monoclinic Ga₂O₃, O self-interstitial next to Zr replacing Ga, charge -1, on the Ga site with 6 O at 1.94 to 2.07 Å, atom: Ga with 5 O at 1.89 to 1.91 Å, 1.9 Å from the defect
functional: r²SCAN ΔSCF
remark: such values missed their lab check, which had only other elements
Ga 2p binding energy shift with respect to the corresponding site in the pristine bulk: -0.94 eV
Ga 2p core-level shift with respect to the site-averaged pristine bulk value: -0.90 eV
initial-state term of ΔEB(Ga 2p) (defective minus perfect crystal, same site): -0.93 eV
final-state contribution to the Ga 2p core-level shift relative to the same site in the perfect crystal: -0.01 eV

amorphous ternary oxide containing indium and gallium in a mole ratio of 1 to 2, Ga atom (with a share of the trapped electrons; neighbours O at 1.86, 1.89 and 1.91 Å; nearest metal Ga at 2.67 Å; 1.63 Å from the defect) at an O vacancy (charge 0; the missing O was bonded to 3 Ga; nearest metals Ga at 1.6 Å, Ga at 1.7 Å, Ga at 2.3 Å, Ga at 2.9 Å and Ga at 3.1 Å)
functional: HSE06 ΔSCF on r²SCAN geometries
remark: not checked against measurements; a learned potential made the glass
ΔEB(Ga 2p) with respect to the pristine-film Ga average: -0.33 eV

amorphous ternary oxide containing gallium and zinc in a mole ratio of 5 to 1, Ga atom (with a share of the trapped electrons; neighbours O at 1.87, 1.89 and 1.95 Å; nearest metal Ga at 2.43 Å; 1.6 Å from the defect) at an O vacancy holding one H (charge -1; as H on metal; the missing O was bonded to 3 Ga and 1 Zn; nearest metals Ga at 1.6 Å, Ga at 1.7 Å, Ga at 2.3 Å, Zn at 2.6 Å and Ga at 3.4 Å)
functional: HSE06 ΔSCF on r²SCAN geometries
remark: not checked against measurements; a learned potential made the glass; metals trap two of the electrons; without the cell's charged background, about 0.2 eV higher per unit of positive charge
ΔEB(Ga 2p) with respect to the pristine-film Ga average: -0.72 eV

amorphous ternary oxide containing gallium and zinc in a mole ratio of 2 to 1, Ga atom (with a share of the trapped electrons; neighbours O at 1.91, 1.92 and 1.94 Å; nearest metal Ga at 2.51 Å; 1.6 Å from the defect) at an O vacancy (charge 0; the missing O was bonded to 2 Ga and 1 Zn; nearest metals Ga at 1.5 Å, Ga at 1.6 Å, Zn at 3.3 Å, Ga at 3.3 Å and Ga at 3.5 Å)
functional: HSE06 ΔSCF on r²SCAN geometries
remark: not checked against measurements; a learned potential made the glass
ΔEB(Ga 2p) with respect to the pristine-film Ga average: -0.40 eV

amorphous InGaZnO_x (In/Ga/Zn molar ratio 1/2/1), Ga atom (neighbours O at 1.81, 1.86, 1.88 and 1.98 Å; nearest metal Ga at 2.78 Å; 2.11 Å from the defect) at an O vacancy (charge +2; the missing O was bonded to 1 In and 2 Ga; nearest metals Ga at 2.1 Å, Ga at 2.3 Å, In at 3.2 Å, In at 3.4 Å and Ga at 3.5 Å)
functional: LAK ΔSCF on r²SCAN geometries
remark: not checked against measurements; a learned potential made the glass; the structure isn't a minimum in HSE06; includes a lasting rearrangement of the glass; without the cell's charged background, about 0.2 eV higher per unit of positive charge
ΔEB(Ga 2p) with respect to the pristine-film Ga average: 0.45 eV

amorphous ternary oxide containing gallium and zinc in a mole ratio of 1 to 1, Ga atom (with a share of the trapped electrons; neighbours O at 1.88 and 1.92 Å; H at 1.65 Å; nearest metal Ga at 2.52 Å; 1.15 Å from the defect) at an O vacancy holding one H (charge -1; as H on metal; the missing O was bonded to 2 Ga and 1 Zn; nearest metals Ga at 1.2 Å, Ga at 1.7 Å, Zn at 2.7 Å, Ga at 3.5 Å and Zn at 3.6 Å)
functional: r²SCAN ΔSCF
remark: not checked against measurements; a learned potential made the glass; metals trap two of the electrons; without the cell's charged background, about 0.2 eV higher per unit of positive charge
ΔEB(Ga 2p) with respect to the pristine-film Ga average: -0.30 eV

Al₂O₃ on InGaZn₄O₇ (both amorphous), Ga atom (bonded to 3 O at 1.87 to 1.91 Å and 1 N at 1.90 Å; bonded to the added N; 2.6 Å into the amorphous InGaZn4O7 from the interface) at an O vacancy with added N (charge -1; 0.9 Å into the amorphous InGaZn4O7 from the interface) in a stack
functional: HSE06 ΔSCF
remark: atoms' shifts narrowly missed their lab check; one small model of the interface
XPS binding-energy shift of Ga 2p from the same atom's defect-free value: -0.90 eV

4H-SiC (P6₃mc), S replacing C next to Ga replacing Si, 4H polytype, charge +1, on the Si site with 4 C at 1.89 to 1.90 Å and the C site with 4 Si at 1.89 Å, atom: Ga with 3 C at 1.94 to 1.95 Å and 1 S at 2.27 Å, part of the defect
functional: r²SCAN ΔSCF
remark: such values missed their lab check, which had only other elements
Ga 2p binding energy minus that of gallium substituting for silicon in charge state -1: 1.40 eV
initial-state contribution to the Ga 2p core-level shift relative to substitutional Ga on the Si site in charge state -1: 1.43 eV
final-state contribution to the Ga 2p core-level shift relative to Ga on the Si site in charge state -1: -0.03 eV

coherently strained Al₀.₂₅Ga₀.₇₅N on GaN(0001), Ga atom (bonded to 3 N at 1.88 Å and 1 H at 1.93 Å; bonded to the added H; 1.7 Å into the GaN from the interface at the Ga face (0001) of GaN) at interstitial H (charge +1; 0.2 Å into the Al0.25Ga0.75N from the interface at the Ga face (0001) of GaN) in a stack
functional: HSE06 ΔSCF
remark: atoms' shifts narrowly missed their lab check; one small model of the interface; the alloy is an ordered stand-in
Ga 2p binding energy shift referenced to the average in the interior of defect-free GaN: 1.20 eV

amorphous In-Ga-Zn oxide (In:Ga:Zn = 2:1:3), Ga atom (neighbours O at 1.85, 1.86 and 1.90 Å; H at 1.57 Å; nearest metal Zn at 3.03 Å; 1.57 Å from the defect) at an O vacancy holding one H (charge +1; as H on metal; the missing O was bonded to 1 Ga and 2 Zn; nearest metals Ga at 1.8 Å, Zn at 1.9 Å, Zn at 2.1 Å, Zn at 2.9 Å and Ga at 3.3 Å)
functional: HSE06 ΔSCF on r²SCAN geometries
remark: not checked against measurements; a learned potential made the glass; without the cell's charged background, about 0.2 eV higher per unit of positive charge
ΔEB(Ga 2p) with respect to the pristine-film Ga average: 0.28 eV

amorphous In-Ga-Zn oxide (In:Ga:Zn = 1:3:6), Ga atom (with a share of the trapped electrons; neighbours O at 1.89, 1.93 and 1.94 Å; nearest metal Zn at 2.36 Å; 2.61 Å from the defect) at interstitial H (charge -1; as a hydroxyl; nearest metals Zn at 2.4 Å, Ga at 2.4 Å, Ga at 2.6 Å, Ga at 2.8 Å and Zn at 3.1 Å)
functional: LAK ΔSCF on r²SCAN geometries
remark: not checked against measurements; a learned potential made the glass; metals trap two of the electrons, and in HSE06 such forms are almost never as stable as charge +1; without the cell's charged background, about 0.2 eV higher per unit of positive charge
ΔEB(Ga 2p) with respect to the pristine-film Ga average: -0.60 eV

amorphous ternary oxide containing indium and gallium in a mole ratio of 1 to 1, Ga atom (neighbours O at 1.83, 1.85 and 1.86 Å; H at 1.64 Å; nearest metal In at 3.17 Å; 1.64 Å from the defect) at an O vacancy holding one H (charge -1; as H on metal; the missing O was bonded to 1 In and 2 Ga; nearest metals Ga at 1.7 Å, In at 2.0 Å, Ga at 3.0 Å, Ga at 3.5 Å and Ga at 3.5 Å)
functional: HSE06 ΔSCF on r²SCAN geometries
remark: not checked against measurements; a learned potential made the glass; it may ionize in a larger cell; metals trap two of the electrons, and in HSE06 such forms are almost never as stable as charge +1; includes a lasting rearrangement of the glass; without the cell's charged background, about 0.2 eV higher per unit of positive charge
ΔEB(Ga 2p) with respect to the pristine-film Ga average: 0.69 eV